Computed values

[DFT-r2SCAN] interstitial C near the interface of SiO2 on 4H-SiC(1-100), 3.9 Å into the 4H-SiC from interface 1, bonded to 1 C + 2 Si at charge +2, bonded to 1 C + 3 Si at charge -2 (remark: one site in one model; shallow levels aren't counted): favored charge state with the Fermi energy at the 4H-SiC VBM = 2 e, thermodynamically stable charge state with the Fermi level at the 4H-SiC CBM = -2 e